DFT results

monoclinic As2Rh2Sr (100) (P2_1/c, no. 14) (film 8.4 angstroms in thickness) was studied in r²SCAN, where its density of states within about 0.4 eV of the Fermi level equals 0.377 states/eV per atom.
Within HSE, a Pd atom occupying an Au lattice site (PdAu) (next to 2 In, 4 Mg and 3 Y) in monoclinic Au3InMg2Y3 (Cm, no. 8) (substitution level 1/9) is found to have a density of states within about 0.4 eV of the Fermi level of 0.570 states/eV per atom.
Within BEEF-vdW, La2Pd4Ge3As (P4mm) is found to have a density of states within about 0.4 eV of the Fermi level of 0.527 states/eV per atom.
PtPd (P-6m2) was studied in r²SCAN, where its density of states within about 0.4 eV of the Fermi level equals 1.652 states/eV per atom.
Within HSE06+D3(BJ), monoclinic S5Se5Ta2W3 (Cm, no. 8) is found to have a density of states within about 0.4 eV of the Fermi level of 0.159 states/eV per atom.
trigonal PtSe2Te2Zr (P-3m1, no. 164) was studied in r2SCAN+rVV10, where its density of states within about 0.4 eV of the Fermi level equals 0.289 states/eV per atom.
Within r²SCAN, A15 Mo3Pt (Pm-3n, no. 223) is found to have a density of states within about 0.4 eV of the Fermi level of 0.984 states/eV per atom.
Within r²SCAN, V substituting for Ti in Ti2Ru (I4/mmm) (1 in 18) is found to have a density of states within about 0.4 eV of the Fermi level of 0.901 states/eV per atom.
Within r²SCAN, rhombohedral CuO6Sn2Zn (R3, no. 146) is found to have a density of states within about 0.4 eV of the Fermi level of 0.260 states/eV per atom, a spin polarisation near the Fermi level of -99.95 % and a largest spin moment on one atom of 0.673 μB.
Within r2SCAN+SOC, a neutral Ca interstitial in BaCaN4 (C2) (24-atom cell) is found to have a density of states within about 0.4 eV of the Fermi level of 0.505 states/eV per atom.
Ni3Sn2In (Cmcm) was studied in GGA-PBEsol, where its density of states within about 0.4 eV of the Fermi level equals 0.508 states/eV per atom.
Within HSE, an Y atom occupying a Ba lattice site (YBa) in trigonal AuBa6Pt2 (P-31m, no. 162) (substitution level 1/18) is found to have a density of states within about 0.4 eV of the Fermi level of 0.610 states/eV per atom.
Within GGA-PBEsol, an Y atom occupying a La lattice site (YLa) in tetragonal LaOPTi (P4/nmm, no. 129) (substitution level 1/8) is found to have a density of states within about 0.4 eV of the Fermi level of 0.498 states/eV per atom.
A neutral Pd vacancy (VPd) in orthorhombic GaPd2Sc2 (Immm, no. 71) (30-atom simulation cell) was studied in r²SCAN, where its density of states within about 0.4 eV of the Fermi level equals 0.668 states/eV per atom.
Within r2SCAN+SOC, Sr2CaAg2Al7 (C2/m) is found to have a density of states within about 0.4 eV of the Fermi level of 0.380 states/eV per atom.
Within TM, hexagonal Ir3Ti (P6_3/mmc, no. 194) is found to have a density of states within about 0.4 eV of the Fermi level of 0.813 states/eV per atom.
Ti substituting for Sc (6-fold site) in Sc2Ir (Fd-3m) (1 in 16) was studied in GGA-PBEsol, where its density of states within about 0.4 eV of the Fermi level equals 0.817 states/eV per atom.
Within HSE, orthorhombic Al4CuRu3 (Pmmm, no. 47) is found to have a density of states within about 0.4 eV of the Fermi level of 0.176 states/eV per atom.
Within r²SCAN, monoclinic Ni2PdPt (Cm, no. 8) is found to have a density of states within about 0.4 eV of the Fermi level of 0.959 states/eV per atom, a spin polarisation near the Fermi level of -64.93 % and a largest spin moment on one atom of 1.033 μB.
A Br atom occupying a S lattice site (BrS) in NiAs-type STi (substitution level 1/18) was studied in GGA-PBEsol, where its density of states within about 0.4 eV of the Fermi level equals 0.575 states/eV per atom.
Within HSE, tetragonal Nb4O5 (P4_2/nmc, no. 137) is found to have a density of states within about 0.4 eV of the Fermi level of 0.174 states/eV per atom.
A Ti atom occupying a Ta lattice site (TiTa) in tetragonal AlPt9Ta2 (P4/mmm, no. 123) (substitution level 1/4) was studied in HSE, where its density of states within about 0.4 eV of the Fermi level equals 0.366 states/eV per atom.
A Ta atom occupying a Mo lattice site (TaMo) (site 2 of 2) in rhombohedral AlCMo2 (R3m, no. 160) (substitution level 1/14) was studied in HSE, where its density of states within about 0.4 eV of the Fermi level equals 0.403 states/eV per atom.
tetragonal Al5In (P4/mmm, no. 123) was studied in r²SCAN, where its density of states within about 0.4 eV of the Fermi level equals 0.407 states/eV per atom.